Calculated properties

rhombohedral zirconium tantalum tungsten carbide ZrTa₂WC₄ [R3m, #160], (112̄0) facet, 7.9 Å film / r2SCAN+D3(BJ)-ATM / density of electronic states g(E) within roughly 0.2 eV on either side of the Fermi level: 0.399 states/eV per atom
tetragonal indium gallium telluride In₂GaTe₃ [I4/mmm, #139], (100) facet, 8.6 Å film / SCAN+rVV10 / density of electronic states g(E) within roughly 0.2 eV on either side of the Fermi level: 0.316 states/eV per atom